Simulation summary

| Compound | Symmetry | System | Method | Result | experiment |
|---|---|---|---|---|---|
| half-Heusler PbPdZr | - | - | EAM (force field) | bulk modulus B 85 GPa | - |
| hexagonal lanthanum oxysulfide | - | biaxially strained by +4.5% in the (0001) plane | LDA | lowest ω_opt(Γ) (< 0 if imaginary) 105.5 cm⁻¹ | - |
| rocksalt zirconium monocarbide | Fm-3m, No. 225 | - | PBEsol | electronic DOS in a window of about ±0.2 eV centered on the Fermi energy 0.153 states/eV per atom; avg. Fermi velocity v_F 5.578 10⁵ m/s; Voigt–Reuss–Hill shear modulus 171.5 GPa; Hill Young's modulus E_H 414.3 GPa; C11 499.5 GPa; C12 105.2 GPa | shear modulus 172 GPa (single crystal, 298 K, carbon-deficient, C/Zr 0.94-0.89), Young's modulus 388 GPa (polycrystal, 298 K), C11 472 GPa (single crystal, 298 K, carbon-deficient, ZrC0.89 to ZrC0.94), C12 98.7 GPa (single crystal, 298 K, carbon-deficient, ZrC0.89 to ZrC0.94) |
| Rh-Co compound Rh2Co3 | I4/mmm, No. 139 | - | PBEsol+SOC | calculated band gap 0.00 eV | - |